Calculations on MgZn2SeTe2 (Cm, #8) with r²SCAN yield a hole conductivity effective mass (directional harmonic mean) of 0.359 m_e.

Calculations on WMo3S3Te5 (Pm) (+1.6% biaxial strain in the (001) plane) with HSE06@PBE yield a theoretical minimum vertical band gap of 1.300 eV.